SevenNet-0 (machine-learned potential) gives Sc₆FeCoAg₄ [Amm2, No. 38] a polycrystalline shear modulus in the Voigt-Reuss-Hill approximation of 15.24 GPa, a VRH Young's modulus of 42.76 GPa, a maximum zone-centre vibrational frequency of the computational cell of 230.8 cm⁻¹, a formation energy referenced to the Cmmm phases of Sc₃CoAg₂ and Sc₃FeAg₂ of 0.062 meV/atom, a Poisson's ratio from the Hill-averaged bulk and shear moduli of 0.403 and a polycrystalline longitudinal sound velocity of 3.933 km/s.
PBEsol predicts that Cd₂ZnO₃ [Imm2, No. 44] has a polycrystalline shear modulus in the Voigt-Reuss-Hill approximation of 21.73 GPa, a VRH Young's modulus of 61.37 GPa and a Poisson's ratio from the Hill-averaged bulk and shear moduli of 0.412.
PBEsol gives MgGaAlSe₂Te₂ [P1, No. 1] a polycrystalline shear modulus in the Voigt-Reuss-Hill approximation of 16.64 GPa, a VRH Young's modulus of 42.41 GPa and a Poisson's ratio from the Hill-averaged bulk and shear moduli of 0.275.
PET-MAD-S 1.6 (machine-learned potential) gives FrK2AgAu2Bi2 [C2/m] a polycrystalline shear modulus in the Voigt-Reuss-Hill approximation of 10.04 GPa, a VRH Young's modulus of 25.73 GPa, a maximum zone-centre vibrational frequency of the computational cell of 167.4 cm⁻¹, a formation energy referenced to the R-3m phases of FrK₂Au₃Bi₂ and FrK₂Ag₃Bi₂ of -8.217 meV/atom, a Poisson's ratio from the Hill-averaged bulk and shear moduli of 0.282 and a polycrystalline longitudinal sound velocity of 2.122 km/s.
SevenNet-l3i5 (machine-learned potential) gives Mo₂Ru₄CuAl [R-3m, No. 166] a polycrystalline shear modulus in the Voigt-Reuss-Hill approximation of 73.68 GPa, a VRH Young's modulus of 203.5 GPa, a c11 of 404.3 GPa, a c12 of 238.7 GPa, a c13 of 213.6 GPa and a c33 of 432.3 GPa.
SevenNet-0 (machine-learned potential) predicts that Cd₂Sn₂PAs₃ [C2, No. 5] has a polycrystalline shear modulus in the Voigt-Reuss-Hill approximation of 14.00 GPa, a VRH Young's modulus of 38.17 GPa, a Poisson's ratio from the Hill-averaged bulk and shear moduli of 0.364, a polycrystalline longitudinal sound velocity of 3.535 km/s, a v_t (polycrystal) of 1.636 km/s and a Debye characteristic temperature from elastic data of 179.6 K.
r2SCAN predicts that cubic double perovskite Sr₂CrNbO₆ (remark: not the ground state) has a polycrystalline shear modulus in the Voigt-Reuss-Hill approximation of 111.1 GPa, a VRH Young's modulus of 277.1 GPa, a c11 of 353.9 GPa, a c12 of 97.28 GPa, a c44 of 100.9 GPa and a highest spin magnetic moment among all atomic sites of 2.749 μB.
EAM (force field) predicts that Fe4PdPt4 [I4/mmm] has a polycrystalline shear modulus in the Voigt-Reuss-Hill approximation of 61.28 GPa, a VRH Young's modulus of 168.2 GPa, a c11 of 320.3 GPa, a c12 of 127.9 GPa, a c13 of 198.2 GPa and a c33 of 306.6 GPa.
MACE-MPA-0 (machine-learned potential) gives TiCoNiGa [F-43m, No. 216] a polycrystalline shear modulus in the Voigt-Reuss-Hill approximation of 55.62 GPa, a VRH Young's modulus of 151.1 GPa, a c11 of 203.9 GPa, a c12 of 165.5 GPa, a c44 of 109.2 GPa and a Poisson's ratio from the Hill-averaged bulk and shear moduli of 0.359.
PET-OMat-S (machine-learned potential) predicts that Nb₂Mo₂Co₃ [P3m1, No. 156] has a polycrystalline shear modulus in the Voigt-Reuss-Hill approximation of 105.6 GPa, a VRH Young's modulus of 270.6 GPa, a maximum zone-centre vibrational frequency of the computational cell of 354.0 cm⁻¹, a formation energy referenced to the P6/mmm phases of Mo₄Co₃ and Nb₄Co₃ of 8.202 meV/atom, a Poisson's ratio from the Hill-averaged bulk and shear moduli of 0.281 and a polycrystalline longitudinal sound velocity of 6.087 km/s.
PET-OMAD-S (machine-learned potential) predicts that K₂SrCr₂O₈ [R-3m, No. 166] has a polycrystalline shear modulus in the Voigt-Reuss-Hill approximation of 19.05 GPa, a VRH Young's modulus of 49.53 GPa, a c11 of 63.48 GPa, a c12 of 28.89 GPa, a c13 of 26.40 GPa and a c33 of 82.48 GPa.
MACE-MPA-0 (machine-learned potential) predicts that Hf₂ScPt₂Ag₃ [Amm2, No. 38] has a polycrystalline shear modulus in the Voigt-Reuss-Hill approximation of 37.72 GPa, a VRH Young's modulus of 100.5 GPa, a maximum zone-centre vibrational frequency of the computational cell of 181.1 cm⁻¹, a formation energy referenced to the P-62m phases of Sc₃Pt₂Ag₃ and Hf₃Pt₂Ag₃ of -2.546 meV/atom, a Poisson's ratio from the Hill-averaged bulk and shear moduli of 0.332 and a polycrystalline longitudinal sound velocity of 3.538 km/s.
MACE-MPA-0 (machine-learned potential) gives ZrTi₂Ni₄Ge₄ [Imm2, No. 44] a polycrystalline shear modulus in the Voigt-Reuss-Hill approximation of 76.02 GPa, a VRH Young's modulus of 195.8 GPa, a maximum zone-centre vibrational frequency of the computational cell of 291.5 cm⁻¹, a formation energy referenced to the Immm phases of Zr₃Ni₄Ge₄ and Ti₃Ni₄Ge₄ of 11.42 meV/atom, a Poisson's ratio from the Hill-averaged bulk and shear moduli of 0.288 and a polycrystalline longitudinal sound velocity of 5.857 km/s.
PBEsol predicts that Pb₅Se₄Te [I4/mmm, No. 139] has a polycrystalline shear modulus in the Voigt-Reuss-Hill approximation of 29.01 GPa, a VRH Young's modulus of 73.21 GPa, a c11 of 88.72 GPa, a c12 of 54.92 GPa, a c13 of 9.89 GPa and a c33 of 134.4 GPa.
PET-OMat-S (machine-learned potential) predicts that BaSr₃La₄N₄Se₄ [P1, No. 1] has a polycrystalline shear modulus in the Voigt-Reuss-Hill approximation of 21.36 GPa, a VRH Young's modulus of 54.52 GPa, a maximum zone-centre vibrational frequency of the computational cell of 511.9 cm⁻¹, a formation energy referenced to the Pca21 phases of BaLaNSe and SrLaNSe of 8.311 meV/atom, a Poisson's ratio from the Hill-averaged bulk and shear moduli of 0.276 and a polycrystalline longitudinal sound velocity of 3.772 km/s.
r2SCAN gives Mn₄AlSnC₂ [P-6m2, No. 187] (remark: not the ground state; doubtful) a polycrystalline shear modulus in the Voigt-Reuss-Hill approximation of 61.92 GPa, a VRH Young's modulus of 155.0 GPa, a c11 of 193.5 GPa, a c12 of 49.00 GPa, a c13 of 64.66 GPa and a c33 of 191.4 GPa.